Computed values

formula & case & theory & remark & mean energy of the lowest majority-spin Ce f level in the conduction band (above the valence band edge) [eV] & bottom of the lowest majority-spin Ce f level in the conduction band (above the valence band edge) [eV] & top of the lowest majority-spin Ce f level in the conduction band (above the valence band edge) [eV] & filling of the lowest majority-spin Ce f level in the conduction band [%] & share on Ce of the lowest majority-spin Ce f level in the conduction band [%] \\
\hline
β-Ga$_2$O$_3$:Ce (C2/m) with [Ce] = 1.6×10²¹ cm⁻³ (4.17% of the Ga sites) & ordered array of neutral impurities, 6 nearest-neighbor O, pure host's r2SCAN lattice, local symmetry C$_s$, spin-orbit coupling neglected & r2SCAN & not checked against measurements; dopant states pin the Fermi level, so the carrier count is an estimate & 3.68 & 3.67 & 3.68 & 81 & 98 \\
rhombohedral InGaZnO$_4$ (R3m) with Ce substituting for 25% of the In (3.1×10²¹ dopants per cm³) & periodically doped crystal, Ga and Zn segregated by layer, neutral dopants, cell held at the pristine r2SCAN size and shape, no spin-orbit interaction & TASK on r2SCAN geometries & not checked against measurements; dopant states pin the Fermi level, so the carrier count is an estimate & 3.53 & 3.49 & 3.58 & 81 & 97 \\